GaAs, silicon incorporated on the gallium sublattice neighboring oxygen incorporated on the arsenic sublattice, charge +1, spin 1/2, about C1 symmetry, nucleus: As with 4 Ga at 2.44 to 2.46 Å, 2.46 Å from the atom with the most spin / DD-PBE0 on HSE06 geometries (remark: this charge is never the stable one) / quadrupole coupling eQVzz/h of ⁷⁵As: -18.3 MHz / net spin on the atom (in its Voronoi cell): 0.053 electrons
α-quartz SiO₂ (No. 154), gallium incorporated on the silicon sublattice neighboring arsenic incorporated on the silicon sublattice, charge +1, spin 1/2, about C1 symmetry, nucleus: As with 4 O at 1.65 to 1.68 Å, part of the defect, 4.39 Å from the atom with the most spin / PBEsol on HSE06 geometries (remark: HSE06, which gave the structure, may spread the hole too far) / quadrupole coupling eQVzz/h of ⁷⁵As: -38.4 MHz / net spin on the atom (in its Voronoi cell): 0.000 electrons
4H-SiC, magnesium incorporated on the silicon sublattice neighboring arsenic incorporated on the silicon sublattice, 4H polytype, charge 0, spin 1/2, on the quasi-cubic site of Si and the quasi-cubic site of Si, about C1 symmetry, nucleus: As with 4 C at 1.86 to 1.93 Å, part of the defect, 5.01 Å from the atom with the most spin / PBEsol on HSE06 geometries / quadrupole coupling eQVzz/h of ⁷⁵As: -38.2 MHz / net spin on the atom (in its Voronoi cell): 0.002 electrons